Computed values

Compound; Space group; Case; Theory; Result
Pd3HfSe5; R3; -; DFT (PBEsol); volume per atom 18.9 Å³ per atom
Mg2NiAg; Fm-3m; -; MACE-MPA-0 (machine-learned potential); volume per atom 16.4 Å³ per atom
As₂Ba₂Mg₂O; P6₃/mmc, no. 194; on the lattice of Ba2Mg2Sb2O; hybrid DFT (HSE06); computed minimum direct band gap 1.544 eV
CNTaZr; P6₃mc, no. 186; -; DFT (r2SCAN); formation enthalpy -1.20 eV per atom